Relaxed structures from a DFT study of Mo on Si's site at the C core of the basal 30° Shockley partial in SiC (P63mc)

They can include metastable forms and reference structures, such as a clean host or a free molecule. Learned potentials proposed many of the starting structures, and made any amorphous part.

The defect in the dipole's cell (C448MoSi447, charge -2), relaxed in r2SCAN with forces of up to 0.19 eV/Å left:
896
Lattice="19.1785 -20.1684 -0.681 18.2296 20.1684 0.7312 0 0 12.3107" pbc="T T T"
Si 11.768 0.28 0.046
C 19.053 -2.835 0.148
Si 20.816 -2.2 0.127
C 10.146 -0.448 0.145
C 15.383 -0.329 0.062
C 17.266 -17.957 0.197
Si 20.835 -17.333 0.204
C 20.897 -5.354 0.239
Si 19.104 -4.729 0.222
C 13.731 -2.856 0.247
C 24.433 -2.8 0.183
Si 15.477 -2.216 0.173
Si 26.208 -2.138 0.197
C 15.55 -15.436 0.288
C 20.884 -15.44 0.257
Si 19.114 -14.81 0.265
C 19.14 -12.914 0.294
C 24.5 -12.921 0.325
Si 15.585 -12.289 0.324
Si 20.927 -12.291 0.297
C 15.592 -10.405 0.322
C 20.932 -10.398 0.306
Si 17.369 -9.772 0.301
Si 22.715 -9.764 0.328
C 12.034 -7.895 0.348
C 17.361 -7.88 0.281
C 22.706 -7.861 0.32
Si 15.579 -7.258 0.292
Si 20.918 -7.245 0.283
C 15.559 -5.374 0.26
Si 13.774 -4.745 0.295
Si 24.473 -4.697 0.278
C 13.805 -12.906 0.363
C 10.258 -10.394 0.423
C 26.287 -10.398 0.393
Si 12.037 -9.773 0.371
Si 10.254 -7.278 0.408
Si 26.285 -7.212 0.397
C 10.252 -5.413 0.41
C 26.28 -5.298 0.361
Si 10.211 -2.253 0.362
Si 28.071 -9.766 0.46
C 28.066 -7.852 0.483
Si 8.482 -4.784 0.503
Si 29.895 -4.699 0.547
C 31.672 -5.349 0.601
C 8.479 -2.929 0.565
C 29.938 -2.801 0.606
C 3.213 -2.847 0.673
Si 4.997 -2.216 0.657
Si 31.752 -2.192 0.693
C 5.043 -0.323 0.774
C 31.877 -0.297 0.84
Si 3.312 0.313 0.793
Si 8.629 0.267 0.756
Si 35.418 0.32 0.844
Si 30.141 0.343 0.912
C 3.418 2.205 0.886
C 8.826 2.155 1.042
C 30.2 2.241 1.027
Si 7.045 2.797 0.958
Si 33.739 2.844 0.965
C 7.082 4.7 1.017
Si 5.303 5.34 0.978
Si 28.479 2.97 1.142
Si 10.699 5.316 1.149
Si 32.017 5.373 1.07
C 10.696 7.232 1.147
Si 7.113 7.862 1.053
C 28.49 4.825 1.163
Si 26.71 5.419 1.24
C 26.708 7.295 1.231
Si 12.474 7.858 1.217
Si 28.488 7.904 1.171
C 12.467 9.761 1.223
Si 24.926 10.399 1.226
C 24.928 12.277 1.22
C 24.999 2.251 1.314
Si 12.516 2.785 1.349
C 12.5 4.692 1.269
C 23.183 4.751 1.321
Si 16.074 5.347 1.327
Si 21.404 5.371 1.341
C 16.053 7.247 1.287
C 21.384 7.263 1.309
Si 17.826 7.875 1.306
Si 23.153 7.896 1.284
C 17.818 9.765 1.295
C 23.149 9.773 1.266
Si 14.249 10.391 1.266
Si 19.596 10.398 1.294
C 14.253 12.293 1.286
C 19.602 12.29 1.302
Si 12.472 12.924 1.253
Si 17.828 12.915 1.312
Si 23.158 12.908 1.271
C 17.85 14.804 1.344
C 23.171 14.785 1.304
Si 16.081 15.438 1.343
Si 21.41 15.432 1.341
Si 25.073 0.352 1.435
C 14.343 2.191 1.417
C 19.708 2.215 1.423
Si 17.916 2.835 1.421
Si 23.223 2.864 1.369
C 17.867 4.725 1.356
C 16.128 17.333 1.405
Si 17.921 17.964 1.423
C 23.345 -0.298 1.523
Si 19.804 0.319 1.526
C 17.994 19.858 1.504
C 18.059 -0.322 1.56
Si 14.449 0.293 1.585
C 19.925 -17.958 1.729
Si 18.165 -17.329 1.745
C 16.393 -2.847 1.712
C 21.732 -2.824 1.689
Si 18.146 -2.21 1.672
Si 23.501 -2.182 1.686
C 12.69 -0.351 1.668
C 18.213 -15.439 1.798
Si 16.446 -14.806 1.826
Si 21.792 -14.816 1.807
C 21.817 -12.914 1.835
Si 18.252 -12.291 1.837
C 18.26 -10.403 1.839
Si 20.039 -9.769 1.84
C 14.696 -7.885 1.841
C 20.031 -7.872 1.824
Si 18.247 -7.253 1.813
C 18.226 -5.366 1.773
C 23.582 -5.334 1.819
Si 16.438 -4.738 1.78
Si 21.782 -4.719 1.772
C 27.206 -2.721 1.817
Si 12.822 -2.227 1.786
C 16.47 -12.914 1.855
Si 12.924 -12.276 1.912
Si 23.607 -12.295 1.86
C 12.928 -10.401 1.902
C 23.609 -10.395 1.875
Si 14.703 -9.772 1.863
Si 25.394 -9.76 1.922
C 25.388 -7.846 1.925
Si 12.914 -7.265 1.874
Si 23.598 -7.231 1.863
C 12.898 -5.386 1.853
Si 11.116 -4.753 1.934
Si 27.191 -4.655 1.906
C 11.073 -2.855 1.942
Si 9.364 -9.774 1.97
C 9.362 -7.902 1.952
Si 7.587 -7.277 2.021
Si 28.965 -7.223 2.039
C 7.593 -5.41 2.047
C 28.975 -5.316 2.055
Si 5.837 -4.748 2.108
Si 7.649 -2.245 2.134
Si 29.051 -2.16 2.146
Si 32.581 -4.722 2.164
C 5.862 -2.859 2.174
C 32.629 -2.825 2.231
Si 2.345 -2.208 2.224
Si 34.429 -2.201 2.271
C 7.744 -0.354 2.293
C 2.404 -0.314 2.309
Si 0.66 0.318 2.327
Si 5.987 0.291 2.317
Si 27.634 0.549 2.348
C 34.515 -0.306 2.371
Si 32.76 0.329 2.406
Si 4.338 2.821 2.445
C 29.272 -0.294 2.457
C 6.108 2.184 2.466
C 32.842 2.219 2.499
C 4.388 4.718 2.501
Si 9.768 2.733 2.638
Si 31.091 2.86 2.568
C 31.124 4.748 2.615
Si 8.001 5.311 2.578
C 8.009 7.229 2.599
C 27.619 2.367 2.705
C 9.794 4.661 2.653
Si 29.37 5.417 2.694
C 29.377 7.292 2.701
Si 9.795 7.855 2.67
C 9.786 9.764 2.69
Si 25.851 2.917 2.824
C 25.827 4.789 2.797
Si 13.394 5.329 2.804
Si 24.054 5.396 2.844
C 13.378 7.236 2.77
C 24.043 7.279 2.82
Si 15.154 7.866 2.815
Si 20.493 7.883 2.846
Si 25.817 7.903 2.776
C 15.145 9.761 2.811
C 20.485 9.768 2.831
C 25.815 9.774 2.757
Si 11.569 10.395 2.752
Si 16.925 10.394 2.832
Si 22.262 10.401 2.81
C 11.569 12.304 2.777
C 16.931 12.291 2.846
C 22.266 12.286 2.812
Si 15.153 12.916 2.835
Si 20.495 12.915 2.842
C 11.604 2.138 2.891
C 22.359 2.229 2.927
Si 15.237 2.821 2.942
Si 20.578 2.846 2.948
C 15.194 4.715 2.868
C 20.529 4.735 2.891
Si 18.745 5.359 2.888
C 18.722 7.254 2.851
C 15.176 14.808 2.867
C 20.514 14.799 2.874
Si 18.749 15.436 2.893
C 26.054 -0.248 2.99
Si 22.447 0.334 3.041
C 17.043 2.206 2.97
C 18.789 17.328 2.952
C 15.418 -0.335 3.114
C 20.704 -0.312 3.083
Si 17.154 0.31 3.077
C 19.054 -2.836 3.226
Si 15.492 -2.223 3.24
Si 20.815 -2.2 3.205
C 17.265 -17.957 3.275
Si 20.834 -17.334 3.282
C 20.884 -15.441 3.336
Si 19.114 -14.81 3.343
C 15.567 -5.381 3.335
C 20.898 -5.355 3.317
Si 19.105 -4.73 3.3
C 13.751 -2.874 3.309
C 24.448 -2.788 3.26
Si 26.235 -2.118 3.281
Si 11.78 0.245 3.254
C 15.551 -15.435 3.365
C 13.806 -12.907 3.44
C 19.14 -12.914 3.371
C 24.499 -12.922 3.402
Si 15.586 -12.29 3.401
Si 20.927 -12.292 3.375
C 15.593 -10.407 3.397
C 20.932 -10.399 3.383
Si 12.037 -9.777 3.447
Si 17.37 -9.774 3.378
Si 22.715 -9.765 3.407
C 12.033 -7.899 3.424
C 17.364 -7.882 3.357
C 22.706 -7.862 3.398
Si 15.583 -7.262 3.369
Si 20.919 -7.246 3.362
C 26.282 -5.298 3.437
Si 13.784 -4.759 3.368
Si 24.479 -4.69 3.355
C 10.257 -10.396 3.5
C 26.288 -10.401 3.471
Si 28.07 -9.766 3.538
Si 10.251 -7.29 3.477
Si 26.285 -7.211 3.474
C 10.246 -5.427 3.479
C 28.066 -7.851 3.56
Si 8.475 -4.79 3.582
Si 29.893 -4.7 3.63
C 8.471 -2.922 3.65
Si 10.228 -2.318 3.579
C 31.671 -5.349 3.679
C 3.211 -2.847 3.747
C 29.934 -2.803 3.696
Si 4.994 -2.218 3.733
Si 31.747 -2.187 3.778
C 5.052 -0.326 3.826
C 31.857 -0.294 3.937
Si 3.314 0.311 3.856
Si 8.577 0.259 3.884
Si 35.418 0.321 3.922
Si 30.101 0.351 4.007
C 3.418 2.204 3.964
Si 7.033 2.798 4.045
Si 33.738 2.845 4.042
C 8.81 2.141 4.113
C 30.203 2.239 4.111
C 7.08 4.697 4.094
Si 5.301 5.34 4.057
Si 32.018 5.373 4.147
Si 7.113 7.858 4.131
C 10.214 -0.511 4.153
Si 28.474 2.926 4.229
C 28.485 4.801 4.244
Si 10.698 5.298 4.216
C 10.693 7.218 4.217
Si 28.487 7.904 4.248
C 12.505 4.691 4.334
Si 26.711 5.413 4.318
C 26.709 7.291 4.308
Si 12.473 7.854 4.292
C 12.465 9.758 4.3
C 23.149 9.772 4.343
Si 14.248 10.39 4.344
Si 24.926 10.398 4.303
C 24.926 12.275 4.298
Si 12.472 12.923 4.331
Si 23.158 12.909 4.346
C 24.999 2.26 4.389
Si 12.532 2.79 4.417
Si 23.224 2.865 4.445
C 17.868 4.725 4.434
C 23.182 4.752 4.398
Si 16.076 5.348 4.404
Si 21.403 5.372 4.418
C 16.054 7.247 4.364
C 21.384 7.263 4.387
Si 17.827 7.875 4.384
Si 23.153 7.895 4.361
C 17.818 9.765 4.372
Si 19.596 10.398 4.372
C 14.253 12.292 4.364
C 19.602 12.29 4.38
Si 17.828 12.915 4.39
C 17.85 14.803 4.422
C 23.171 14.788 4.377
Si 16.081 15.438 4.421
Si 21.409 15.432 4.417
Si 25.112 0.369 4.497
C 14.363 2.19 4.486
C 19.71 2.215 4.502
Si 17.919 2.835 4.498
C 16.128 17.333 4.482
Si 17.919 17.964 4.501
C 18.06 -0.322 4.638
C 23.364 -0.29 4.584
Si 14.54 0.293 4.637
Si 19.805 0.319 4.605
C 17.991 19.858 4.583
C 12.851 -0.373 4.709
C 19.927 -17.96 4.808
Si 18.166 -17.331 4.824
Si 21.784 -4.717 4.849
C 16.397 -2.848 4.789
C 21.735 -2.821 4.764
Si 18.149 -2.21 4.75
Si 23.505 -2.175 4.759
C 18.213 -15.44 4.877
Si 16.446 -14.807 4.905
Si 21.792 -14.815 4.886
C 16.47 -12.915 4.933
C 21.817 -12.914 4.913
Si 18.252 -12.292 4.915
Si 23.609 -12.297 4.939
C 18.26 -10.404 4.917
Si 14.708 -9.78 4.941
Si 20.04 -9.77 4.918
C 14.708 -7.9 4.918
C 20.031 -7.874 4.902
Si 18.248 -7.255 4.89
Si 23.598 -7.231 4.94
C 12.931 -5.429 4.928
C 18.228 -5.367 4.85
C 23.583 -5.335 4.893
Si 16.441 -4.74 4.857
C 27.197 -2.731 4.898
Si 12.875 -2.266 4.853
Si 12.924 -12.277 4.989
C 12.93 -10.403 4.979
C 23.61 -10.396 4.954
Si 9.364 -9.778 5.047
Si 25.395 -9.761 5
C 9.361 -7.906 5.029
C 25.388 -7.846 5.002
Si 12.93 -7.291 4.951
Si 11.154 -4.845 5
Si 27.188 -4.658 4.984
C 11.172 -3.019 4.993
Si 7.587 -7.28 5.098
Si 28.964 -7.225 5.117
C 7.588 -5.413 5.123
C 28.973 -5.32 5.134
Si 5.83 -4.755 5.187
Si 32.582 -4.724 5.241
Si 7.607 -2.248 5.21
Si 29.021 -2.148 5.225
C 5.841 -2.873 5.252
C 32.634 -2.828 5.307
Si 2.349 -2.208 5.303
Si 34.432 -2.202 5.348
C 7.614 -0.366 5.324
C 2.415 -0.314 5.384
C 34.522 -0.307 5.447
Si 0.665 0.317 5.404
Si 5.927 0.292 5.401
C 29.16 -0.263 5.518
Si 32.772 0.33 5.475
C 6.097 2.184 5.546
Si 4.336 2.825 5.527
C 32.846 2.22 5.577
Si 31.095 2.862 5.642
C 4.388 4.719 5.58
Si 9.792 2.727 5.711
C 9.8 4.653 5.723
C 31.125 4.75 5.692
Si 8.005 5.303 5.657
C 8.01 7.223 5.676
Si 9.795 7.848 5.745
C 27.59 2.371 5.779
Si 29.371 5.419 5.763
C 13.377 7.233 5.845
C 29.377 7.293 5.776
C 9.787 9.76 5.766
C 25.814 9.772 5.834
Si 11.569 10.393 5.83
C 10.25 -0.528 5.921
C 11.645 2.151 5.948
Si 25.837 2.927 5.899
C 15.195 4.715 5.945
C 25.821 4.795 5.877
Si 13.394 5.327 5.881
Si 24.05 5.398 5.922
C 18.722 7.254 5.929
C 24.041 7.28 5.898
Si 15.153 7.865 5.892
Si 20.493 7.883 5.924
Si 25.816 7.901 5.853
C 15.144 9.76 5.888
C 20.486 9.768 5.909
Si 16.925 10.393 5.909
Si 22.262 10.401 5.887
C 11.569 12.303 5.855
C 16.931 12.29 5.923
C 22.267 12.287 5.889
Si 15.153 12.915 5.912
Si 20.496 12.915 5.919
C 15.177 14.807 5.944
C 25.947 -0.285 6.046
C 17.047 2.207 6.048
C 22.362 2.229 6.005
Si 15.241 2.822 6.019
Si 20.579 2.846 6.026
C 20.529 4.734 5.969
Si 18.745 5.359 5.966
C 20.514 14.799 5.952
Si 18.749 15.436 5.97
C 18.79 17.329 6.03
Si 22.458 0.335 6.111
Si 27.589 0.553 6.142
C 15.435 -0.334 6.202
C 20.711 -0.312 6.161
Si 11.884 0.255 6.167
Si 17.165 0.31 6.164
C 19.055 -2.835 6.305
C 24.432 -2.8 6.339
Si 15.503 -2.222 6.322
Si 20.817 -2.2 6.283
C 17.265 -17.958 6.353
Si 20.838 -17.335 6.362
C 15.55 -15.436 6.444
C 20.886 -15.442 6.414
Si 19.115 -14.811 6.421
C 19.141 -12.915 6.449
C 17.366 -7.884 6.436
Si 15.586 -7.265 6.447
Si 20.919 -7.245 6.439
C 15.572 -5.384 6.414
C 20.898 -5.354 6.395
Si 13.79 -4.766 6.446
Si 19.105 -4.729 6.378
Si 24.473 -4.697 6.434
C 13.766 -2.879 6.393
Si 26.207 -2.138 6.352
C 13.805 -12.907 6.519
C 24.503 -12.927 6.48
Si 15.586 -12.291 6.48
Si 20.928 -12.293 6.453
C 15.594 -10.409 6.477
C 20.932 -10.399 6.461
C 26.288 -10.402 6.548
Si 12.038 -9.781 6.526
Si 17.371 -9.775 6.457
Si 22.715 -9.765 6.484
C 12.036 -7.905 6.503
C 22.706 -7.861 6.475
C 26.28 -5.298 6.516
Si 10.262 -2.339 6.478
C 10.257 -10.397 6.579
Si 28.071 -9.769 6.615
C 28.066 -7.853 6.638
Si 10.251 -7.302 6.558
Si 26.284 -7.212 6.552
C 10.248 -5.448 6.551
Si 8.484 -4.79 6.648
Si 29.895 -4.699 6.702
C 8.495 -2.923 6.692
C 31.672 -5.35 6.756
C 3.21 -2.849 6.827
C 29.938 -2.801 6.762
Si 4.994 -2.218 6.817
Si 31.752 -2.192 6.849
Si 8.649 0.22 6.821
C 5.045 -0.332 6.921
Si 3.318 0.309 6.944
C 31.877 -0.298 6.996
Si 35.417 0.32 7
C 3.421 2.202 7.045
Si 30.141 0.343 7.068
Si 7.059 2.773 7.119
Si 33.738 2.844 7.121
Si 5.31 5.331 7.136
C 8.847 2.109 7.171
C 30.2 2.241 7.182
C 7.094 4.683 7.172
Si 32.017 5.373 7.226
Si 7.115 7.855 7.21
Si 28.479 2.97 7.298
C 28.49 4.825 7.318
Si 10.7 5.296 7.296
C 10.693 7.218 7.291
Si 28.487 7.902 7.326
C 12.506 4.692 7.412
Si 26.709 5.419 7.395
C 16.053 7.246 7.442
C 26.708 7.293 7.386
Si 12.472 7.852 7.369
Si 23.153 7.895 7.44
C 12.465 9.757 7.377
C 23.149 9.772 7.421
Si 14.248 10.389 7.421
Si 19.596 10.398 7.449
Si 24.926 10.398 7.382
C 14.253 12.292 7.441
C 24.928 12.275 7.377
Si 12.472 12.923 7.408
Si 23.158 12.907 7.425
C 24.999 2.251 7.47
Si 12.534 2.793 7.493
Si 23.223 2.864 7.526
C 17.867 4.725 7.512
C 23.182 4.751 7.477
Si 16.075 5.347 7.483
Si 21.403 5.371 7.497
C 21.384 7.262 7.465
Si 17.826 7.874 7.461
C 17.818 9.764 7.45
C 19.602 12.29 7.457
Si 17.827 12.914 7.467
C 17.85 14.803 7.499
C 23.17 14.784 7.457
Si 16.08 15.438 7.499
Si 21.41 15.431 7.496
Si 25.073 0.352 7.592
C 14.361 2.192 7.561
C 19.71 2.215 7.58
Si 17.918 2.835 7.578
C 16.127 17.333 7.561
Si 17.92 17.963 7.579
C 12.782 -0.36 7.743
C 18.062 -0.321 7.723
C 23.344 -0.298 7.68
Si 14.507 0.295 7.704
Si 19.807 0.32 7.686
C 17.993 19.858 7.661
C 21.731 -2.823 7.846
Si 18.149 -2.21 7.832
Si 23.5 -2.182 7.842
C 19.927 -17.96 7.885
Si 18.167 -17.331 7.901
C 18.227 -5.366 7.929
Si 16.44 -4.739 7.937
Si 21.782 -4.719 7.928
C 16.396 -2.847 7.873
Si 12.85 -2.25 7.915
C 18.214 -15.44 7.954
Si 16.447 -14.807 7.982
Si 21.798 -14.82 7.963
C 16.471 -12.915 8.011
C 21.819 -12.917 7.99
Si 18.253 -12.292 7.993
Si 23.61 -12.298 8.016
C 18.26 -10.404 7.996
C 23.61 -10.396 8.03
Si 14.706 -9.778 8.019
Si 20.04 -9.77 7.996
C 14.704 -7.894 7.995
C 20.031 -7.873 7.98
Si 12.924 -7.282 8.028
Si 18.248 -7.254 7.969
Si 23.598 -7.231 8.019
C 12.919 -5.412 8.004
C 23.582 -5.334 7.975
C 11.129 -2.953 8.016
C 27.206 -2.721 7.972
Si 12.924 -12.277 8.068
C 12.929 -10.403 8.059
Si 9.364 -9.776 8.128
Si 25.395 -9.761 8.076
C 9.363 -7.905 8.112
C 25.387 -7.847 8.08
Si 11.14 -4.811 8.055
Si 27.191 -4.655 8.061
Si 7.59 -7.275 8.176
Si 28.965 -7.224 8.194
C 7.597 -5.406 8.199
C 28.975 -5.316 8.21
Si 5.835 -4.753 8.263
Si 32.581 -4.723 8.319
C 5.861 -2.875 8.324
Si 7.647 -2.237 8.265
Si 29.051 -2.16 8.301
C 7.739 -0.392 8.321
C 32.629 -2.825 8.387
Si 2.348 -2.209 8.38
Si 34.43 -2.202 8.427
C 2.409 -0.316 8.462
C 34.515 -0.307 8.527
Si 0.665 0.317 8.482
Si 6.045 0.278 8.456
Si 27.634 0.549 8.503
C 29.272 -0.293 8.612
Si 32.76 0.329 8.562
C 6.129 2.173 8.621
Si 4.357 2.812 8.602
C 32.842 2.218 8.655
Si 31.091 2.86 8.723
C 4.396 4.712 8.658
Si 8.009 5.297 8.738
Si 9.776 2.708 8.796
C 9.804 4.655 8.801
C 31.124 4.748 8.771
Si 29.37 5.417 8.849
C 8.01 7.222 8.755
Si 9.794 7.847 8.822
C 9.787 9.759 8.843
C 27.619 2.367 8.861
C 13.376 7.234 8.923
C 29.376 7.292 8.858
Si 25.817 7.902 8.932
C 25.815 9.773 8.913
Si 11.569 10.392 8.907
C 11.569 12.303 8.932
C 11.64 2.157 9.022
Si 25.851 2.917 8.98
C 15.191 4.714 9.023
C 20.528 4.735 9.048
C 25.827 4.789 8.953
Si 13.39 5.328 8.961
Si 18.743 5.359 9.045
Si 24.053 5.396 8.999
C 18.721 7.254 9.007
C 24.043 7.279 8.976
Si 15.152 7.864 8.97
Si 20.492 7.883 9.002
C 15.144 9.76 8.966
C 20.485 9.768 8.986
Si 16.925 10.393 8.987
Si 22.262 10.401 8.965
C 16.931 12.29 9.001
C 22.266 12.285 8.967
Si 15.152 12.915 8.99
Si 20.496 12.914 8.997
C 15.176 14.808 9.022
C 20.514 14.798 9.03
Si 18.749 15.435 9.048
C 26.054 -0.248 9.145
C 17.041 2.206 9.126
C 22.358 2.229 9.084
Si 15.235 2.821 9.1
Si 20.576 2.846 9.105
C 18.79 17.328 9.107
C 20.702 -0.312 9.244
Si 17.145 0.31 9.24
Si 22.446 0.334 9.199
C 15.401 -0.331 9.278
Si 11.884 0.274 9.252
C 17.266 -17.958 9.43
Si 20.841 -17.336 9.436
C 19.052 -2.835 9.386
C 24.449 -2.788 9.415
Si 15.485 -2.218 9.399
Si 20.813 -2.2 9.363
Si 26.235 -2.118 9.436
C 10.372 -0.628 9.372
C 15.551 -15.436 9.52
C 20.887 -15.443 9.49
Si 19.116 -14.812 9.498
C 19.141 -12.915 9.527
Si 20.928 -12.293 9.53
C 20.932 -10.399 9.539
Si 17.37 -9.773 9.534
C 17.363 -7.881 9.513
Si 15.582 -7.26 9.525
Si 20.918 -7.245 9.517
C 15.564 -5.377 9.491
C 20.896 -5.354 9.474
Si 13.778 -4.754 9.525
Si 19.103 -4.729 9.457
Si 24.479 -4.69 9.511
C 13.739 -2.863 9.468
C 13.806 -12.907 9.597
C 24.5 -12.922 9.558
Si 15.586 -12.29 9.557
C 15.594 -10.407 9.555
C 26.288 -10.4 9.625
Si 12.037 -9.775 9.604
Si 22.715 -9.765 9.561
C 12.035 -7.897 9.581
C 22.706 -7.862 9.553
Si 10.254 -7.282 9.635
Si 26.285 -7.212 9.628
C 10.255 -5.415 9.631
C 26.282 -5.298 9.592
Si 10.278 -2.392 9.607
C 10.257 -10.394 9.658
Si 28.071 -9.768 9.692
C 28.067 -7.852 9.715
Si 8.479 -4.78 9.734
C 31.671 -5.349 9.834
Si 29.893 -4.7 9.785
C 8.484 -2.904 9.792
C 3.215 -2.848 9.901
C 29.934 -2.803 9.851
Si 5.004 -2.222 9.883
Si 31.747 -2.188 9.933
C 5.071 -0.332 9.966
Si 3.331 0.307 10.004
C 31.857 -0.294 10.092
Si 35.42 0.32 10.077
C 3.426 2.2 10.117
Mo 8.945 0.14 10.245
Si 30.101 0.351 10.163
Si 7.078 2.78 10.191
Si 33.739 2.845 10.197
Si 5.311 5.337 10.215
C 8.874 2.236 10.321
C 30.203 2.239 10.266
C 7.088 4.698 10.258
Si 32.018 5.373 10.303
Si 7.114 7.858 10.286
Si 28.474 2.927 10.385
C 28.485 4.801 10.4
Si 10.696 5.3 10.377
C 10.692 7.222 10.371
Si 12.471 7.853 10.448
Si 28.487 7.906 10.404
C 24.998 2.26 10.544
C 12.502 4.695 10.493
Si 26.712 5.414 10.473
C 16.052 7.245 10.52
C 21.384 7.263 10.543
C 26.709 7.292 10.464
Si 17.825 7.874 10.539
Si 23.153 7.896 10.517
C 12.466 9.758 10.455
C 17.818 9.764 10.528
C 23.149 9.773 10.499
Si 14.248 10.39 10.499
Si 19.596 10.398 10.527
Si 24.927 10.4 10.459
C 14.253 12.292 10.519
C 19.602 12.29 10.535
C 24.929 12.277 10.454
Si 12.472 12.923 10.486
Si 17.828 12.914 10.545
Si 23.158 12.907 10.501
C 23.171 14.781 10.532
C 14.352 2.194 10.643
Si 12.523 2.795 10.577
Si 23.224 2.865 10.6
C 17.864 4.725 10.591
C 23.182 4.752 10.553
Si 16.072 5.346 10.562
Si 21.403 5.372 10.574
C 17.851 14.803 10.577
Si 16.081 15.438 10.576
Si 21.412 15.431 10.572
C 16.129 17.333 10.638
C 23.364 -0.29 10.74
Si 25.112 0.369 10.652
C 19.705 2.214 10.659
Si 17.913 2.834 10.657
Si 17.921 17.963 10.657
C 17.995 19.858 10.738
C 18.044 -0.321 10.802
Si 14.486 0.297 10.804
Si 19.796 0.319 10.764
C 21.735 -2.821 10.92
Si 18.139 -2.209 10.91
Si 23.505 -2.175 10.914
C 12.766 -0.343 10.866
C 19.929 -17.96 10.961
Si 18.167 -17.331 10.978
C 18.214 -15.441 11.031
Si 21.793 -14.815 11.04
Si 18.245 -7.252 11.046
C 18.222 -5.365 11.007
C 23.583 -5.335 11.049
Si 16.433 -4.735 11.016
Si 21.784 -4.717 11.004
C 16.383 -2.843 10.952
Si 12.84 -2.231 11.009
Si 16.447 -14.807 11.06
C 16.47 -12.914 11.089
C 21.817 -12.914 11.068
Si 12.924 -12.275 11.145
Si 18.252 -12.291 11.07
Si 23.608 -12.295 11.092
C 12.929 -10.4 11.136
C 18.259 -10.403 11.073
C 23.61 -10.395 11.108
Si 14.706 -9.775 11.097
Si 20.039 -9.769 11.073
C 14.702 -7.891 11.073
C 20.03 -7.872 11.058
Si 12.924 -7.275 11.107
Si 23.598 -7.231 11.095
C 12.918 -5.407 11.086
Si 27.188 -4.658 11.139
C 27.197 -2.731 11.053
Si 9.366 -9.77 11.205
Si 25.395 -9.76 11.154
C 9.366 -7.894 11.189
C 25.388 -7.845 11.157
Si 11.142 -4.798 11.163
C 11.133 -2.951 11.156
Si 7.589 -7.274 11.253
Si 28.965 -7.225 11.272
C 7.593 -5.407 11.279
C 28.973 -5.32 11.289
Si 5.827 -4.76 11.34
Si 32.583 -4.724 11.396
C 5.836 -2.887 11.404
Si 7.605 -2.265 11.391
Si 29.021 -2.148 11.38
C 32.634 -2.828 11.462
Si 2.354 -2.208 11.456
Si 34.432 -2.201 11.503
C 2.425 -0.314 11.537
Si 5.927 0.292 11.542
C 7.553 -0.446 11.633
C 34.522 -0.307 11.601
Si 0.671 0.316 11.557
Si 32.772 0.33 11.63
C 29.16 -0.263 11.673
C 6.108 2.185 11.694
C 32.846 2.22 11.732
Si 4.344 2.825 11.677
C 4.388 4.721 11.734
Si 31.096 2.862 11.797
C 31.125 4.75 11.847
Si 8.007 5.316 11.815
C 8.009 7.234 11.834
C 27.59 2.371 11.934
Si 9.794 2.776 11.888
C 9.806 4.699 11.907
Si 29.371 5.42 11.918
C 29.377 7.294 11.932
Si 9.795 7.851 11.902
C 9.788 9.762 11.922
C 25.822 4.796 12.032
Si 13.387 5.325 12.042
C 13.374 7.234 12.004
Si 15.151 7.864 12.048
Si 25.818 7.904 12.008
C 15.144 9.76 12.044
C 25.817 9.776 11.99
Si 11.57 10.394 11.985
Si 22.262 10.402 12.043
C 11.569 12.304 12.01
C 22.267 12.287 12.045
C 11.627 2.178 12.113
Si 25.837 2.928 12.054
C 15.189 4.714 12.104
C 20.529 4.735 12.124
Si 18.744 5.359 12.121
Si 24.051 5.4 12.077
C 18.722 7.254 12.084
C 24.042 7.282 12.053
Si 20.493 7.883 12.079
C 20.486 9.768 12.064
Si 16.925 10.393 12.065
C 16.931 12.29 12.079
Si 15.153 12.915 12.068
Si 20.496 12.915 12.075
C 15.178 14.807 12.099
C 20.516 14.8 12.107
Si 18.751 15.436 12.126
C 25.948 -0.285 12.201
C 17.035 2.206 12.207
C 22.361 2.229 12.16
Si 15.228 2.819 12.18
Si 20.578 2.846 12.181
C 18.793 17.33 12.185
C 20.71 -0.312 12.315
Si 17.133 0.31 12.326
Si 22.457 0.334 12.266
Si 27.589 0.553 12.297
